Simulation summary

According to SevenNet-0 (machine-learned potential), LiBaBi (P$\bar{6}$2m, No. 189) has a heat of formation of -0.8 eV/atom. At the rigid-ion Morse (force field) level, Sr$_2$TiSnO$_6$ (P4/mmm, No. 123) (+1% strain along [100], no Poisson relaxation) shows an energy relative to the unstrained structure of 1.162 meV atom⁻¹ and an applied uniaxial stress (σ > 0 for tension) of 2.877 GPa. At the DFT (PBEsol) level, CdPbO$_3$ (R32, No. 155) (lattice fixed to that of CdSnO$_3$) shows an average nearest-neighbor distance ⟨d$_{NN}$⟩ of 2.140 Å and a mean bond length between the Pb site and its 6 nearest neighbours of 2.167 Å. According to DFT-LDA, Li$_2$TaVN$_4$ (C2/m, No. 12) has a mean atomic volume of 9 Å^3/atom. At the DFT (PBEsol) level, LiSrGaP2 (I-4m2) (-1% uniaxial strain along [110]) shows a frequency of the lowest Γ-point optical mode (negative values denote imaginary frequencies) of 78.87 cm⁻¹. According to PBE+D3(BJ), In3Al3N4As2 (P3m1) has a heat of formation of -0.5 eV/atom. At the MACE-MPA-0 (machine-learned potential) level, B$_3$P$_2$As (Cm, No. 8) shows a mean atomic volume of 12 Å^3/atom. At the r2SCAN+D3(BJ)-ATM level, YInAlGaO$_6$ (R3, No. 146) (biaxially strained by +1% in the (0001) plane, cell otherwise fixed) shows a theoretical E$_g$ (direct) of 3.432 eV. At the EAM (force field) level, Pt$_3$Ni$_3$Al$_2$ (Pmmm, No. 47) (+2.4% isotropic strain within the (001) plane) shows an energy relative to the unstrained structure of 6.662 meV atom⁻¹ and an average in-plane normal stress (+ tensile, − compressive) of 3.209 GPa. At the DFT (PBEsol) level, rutile SnO$_2$ (ε_[001] = -0.8%, uniaxial) shows a frequency of the lowest Γ-point optical mode (negative values denote imaginary frequencies) of 101.7 cm⁻¹. At the MACE-MPA-0 (machine-learned potential) level, W$_2$MoCrC$_4$ (Pmm2, No. 25) shows a mean atomic volume of 10 Å^3/atom. At the rev-vdW-DF2 level, In$_7$GaTe$_4$Se$_4$ (Pm, No. 6) (ε_[100] = -1%, uniaxial) (remark: doubtful: the gap is so narrow that the bands may be crossed or inverted) shows a theoretical energy gap of 0.0 eV.